Simulation summary

In2Mg3La [Immm] | r2SCAN meta-GGA | average Bader volume of La 26.9 Å³ | average Bader volume of Mg 10.3 Å³ | average Bader volume of In 49.5 Å³
C10H14N2O6 [C2] | r2SCAN+rVV10 | average Bader volume of C 7.0 Å³ | average Bader volume of H 5.1 Å³ | average Bader volume of O 16.0 Å³ | average Bader volume of N 10.9 Å³
Pd4Se [Fdd2] | r2SCAN meta-GGA | average Bader volume of Pd 16.1 Å³ | average Bader volume of Se 15.3 Å³
FePt2Cu [Pmmm] | r2SCAN meta-GGA | average Bader volume of Fe 9.7 Å³ | average Bader volume of Pt 17.4 Å³ | average Bader volume of Cu 10.2 Å³
NbLu3O7 [P-1] | r2SCAN meta-GGA | average Bader volume of Lu 11.9 Å³ | average Bader volume of Nb 8.8 Å³ | average Bader volume of O 13.6 Å³
AlMn8Nb2Ta [P3m1] | r2SCAN meta-GGA | average Bader volume of Ta 16.5 Å³ | average Bader volume of Nb 15.9 Å³ | average Bader volume of Mn 13.6 Å³ | average Bader volume of Al 12.2 Å³
Au2Cs6I3Cl [C2/m] | r2SCAN+rVV10 | average Bader volume of Cs 41.1 Å³ | average Bader volume of Au 51.7 Å³ | average Bader volume of I 62.7 Å³ | average Bader volume of Cl 41.2 Å³
AlZn2AuY4 [R-3m] | r2SCAN meta-GGA | average Bader volume of Y 17.0 Å³ | average Bader volume of Au 33.9 Å³ | average Bader volume of Zn 25.9 Å³ | average Bader volume of Al 30.3 Å³